First-principles data

When the recoil ejection of Hf from the surface of fluorinated m-HfO2(001), 7.6 F nm⁻² in bridging sites (kick along the outward normal to the Hf atom, which has 4 Hf-O and 2 Hf-F bonds to the surface and lies 1.13 Å below the highest atom, 1.06 nm² cell at 0 K, one trajectory after a recoil of 17.35 eV, the departing fragment being the kicked atoms with any ligands that hung on them, less any that have broken away) is calculated with r²SCAN molecular dynamics (remark: may be off, as the trajectory didn't conserve energy well), the kinetic energy associated with the fragment's normal velocity at 13.72 fs is 14.71 eV, the kinetic energy associated with the fragment's normal velocity at 25.44 fs is 12.10 eV, the kinetic energy associated with the fragment's normal velocity at 41.09 fs is 9.49 eV, the kinetic energy associated with the fragment's normal velocity at 58.63 fs is 7.22 eV, the kinetic energy associated with the fragment's normal velocity at 76.63 fs is 4.49 eV and the kinetic energy associated with the fragment's normal velocity at 103.55 fs is 2.30 eV.

We ran r²SCAN molecular dynamics on the recoil ejection of AlF from the surface of rearranged form of amorphous Al2O3 with F (kick along the outward normal to the group AlF as a whole with ligands that it shared with its neighbours, which has 4 Al-O, 1 Al-F and 1 F-Al bonds to the surface and whose Al lies 2.99 Å below the highest atom, 1.11 nm² cell at 0 K, one trajectory after a recoil of 21.05 eV, the departing fragment being the kicked atoms with any ligands that hung on them, less any that have broken away) (remark: a learned potential made the glass) and found that its kinetic energy associated with the fragment's normal velocity at 55.93 fs is 2.52 eV, its kinetic energy associated with the fragment's normal velocity at 77.75 fs is 0.94 eV, its kinetic energy associated with the fragment's normal velocity at 95.45 fs is 2.00 eV and its kinetic energy associated with the fragment's normal velocity at 113.92 fs is 1.52 eV.

We ran r²SCAN molecular dynamics on the recoil ejection of AlBr2 from the surface of initially bare Al(111), then modified (added Br: 4.8 per nm²) (kick along the outward normal to the group AlBr2 as a whole, which has 1 Al-Al and 1 Al-Br bonds to the surface and whose Al lies 0.98 Å below the highest atom, 0.83 nm² cell at 0 K, one trajectory after a recoil of 4.764 eV, the departing fragment being the kicked atoms with any ligands that hung on them, less any that have broken away) and found that its kinetic energy associated with the fragment's normal velocity at 23.44 fs is 4.37 eV, its kinetic energy associated with the fragment's normal velocity at 50.71 fs is 3.63 eV, its kinetic energy associated with the fragment's normal velocity at 77.98 fs is 2.86 eV, its kinetic energy associated with the fragment's normal velocity at 105.25 fs is 2.12 eV, its kinetic energy associated with the fragment's normal velocity at 144.21 fs is 1.29 eV and its kinetic energy associated with the fragment's normal velocity at 194.86 fs is 0.81 eV.

We ran r²SCAN molecular dynamics on the recoil ejection of ZnCl from the surface of amorphous InGaZnO4 loaded with 7.7 nm⁻² HCl, starting from the bare surface (5.208 eV recoil along the outward surface normal applied to ZnCl as a unit, bridging ligands included, 1 Zn-O, 2 Zn-Cl and 1 Cl-Zn surface bonds, Zn 0.91 Å beneath the topmost atom, 1.16 nm² supercell, T = 0 K, single MD trajectory, fragment taken as the kicked atoms with any ligands carried along, less any that detached) (remark: may be off, as the trajectory didn't conserve energy well; a learned potential made the glass) and found that its kinetic energy associated with the fragment's normal velocity at 17.8 fs is 4.25 eV, its kinetic energy associated with the fragment's normal velocity at 35.8 fs is 3.03 eV, its kinetic energy associated with the fragment's normal velocity at 59.8 fs is 1.85 eV, its kinetic energy associated with the fragment's normal velocity at 89.8 fs is 1.00 eV, its kinetic energy associated with the fragment's normal velocity at 130.3 fs is 0.77 eV and its kinetic energy associated with the fragment's normal velocity at 173.8 fs is 0.56 eV.

We ran r²SCAN molecular dynamics on the recoil ejection of SiF(OH) from the surface of α-quartz SiO2 (0001) face, 9.7 geminal silanols per square nanometre, after adding 0.7 HF units per square nanometre (18.82 eV recoil of SiF(OH) as a whole along the outward surface normal, 2 Si-O bonds to the surface, Si 3.17 Å below the highest atom, 1.44 nm² cell, 0 K, single trajectory, departing fragment = kicked atoms plus any ligands still attached, minus any atoms that broke away) (remark: may be off, as the trajectory didn't conserve energy well) and found that its kinetic energy associated with the fragment's normal velocity at 138.2 fs is 0.43 eV, its kinetic energy associated with the fragment's normal velocity at 175.55 fs is 0.67 eV, its kinetic energy associated with the fragment's normal velocity at 218.84 fs is 0.58 eV, its kinetic energy associated with the fragment's normal velocity at 251.13 fs is 0.93 eV and its kinetic energy associated with the fragment's normal velocity at 281.71 fs is 0.72 eV.